Computed values

According to r2SCAN ΔSCF on r2SCAN+rVV10 geometries, a surface Ti atom (bonded to 5 O, and to Br of the adsorbate; 2.4 Å below the adsorbate-free surface's top heavy atom) beside reacted HBr (split into Br (on Ti) and H (on O)) on chlorinated rutile TiO2(110), with 2.6 terminal Cl and 2.6 bridging Cl per nm² (coverage 0.87 per nm²) (remark: its lab check passed, but had no case like this; the substrate's Ti line converged slowly; other products may be lower; less sure, as electrons probably drifted into a level that the hole pulls down; less sure for a transition metal in a compound) has a core-level Ti 2p3/2 binding-energy shift (relative to the substrate's own line) of -0.13 eV and a final-state (screening) part of the Ti 2p3/2 shift (relative to the substrate's own line) of -0.07 eV.
According to r2SCAN ΔSCF on r2SCAN+rVV10 geometries, a surface Ti atom (bonded to 8 Si, and to I of the adsorbate; level with the adsorbate-free surface's top heavy atom; one of 2 alike) beside intact adsorbed TiI4 on clean (001)-oriented C54 TiSi₂ surface (areal coverage of 0.64 per square nanometer) (remark: its lab check passed, but had no case like this; the thin slab distorts; the surface is metastable, as it has a lower form; partly dissociated, with a bond stretched by over 18%) has a core-level Ti 2p3/2 binding-energy shift (relative to the substrate's own line) of 0.64 eV, an initial-state part of the Ti 2p3/2 shift (relative to the substrate's own line) of 1.02 eV and a final-state (screening) part of the Ti 2p3/2 shift (relative to the substrate's own line) of -0.38 eV.
At the r2SCAN ΔSCF on r2SCAN+rVV10 geometries level, a surface Ti atom (bonded to 5 N, and to Si of the adsorbate; 0.1 Å below the adsorbate-free surface's top heavy atom) beside intact adsorbed SiI4 on clean (100) surface of TiN (areal coverage of 0.86 per square nanometer) (remark: its lab check passed, but had no case like this; partly dissociated, with a bond stretched by over 18%; at best metastable, as a reacted form is lower) shows a core-level Ti 2p3/2 binding-energy shift (relative to the substrate's own line) of -0.07 eV, an initial-state part of the Ti 2p3/2 shift (relative to the substrate's own line) of -0.15 eV and a final-state (screening) part of the Ti 2p3/2 shift (relative to the substrate's own line) of 0.08 eV.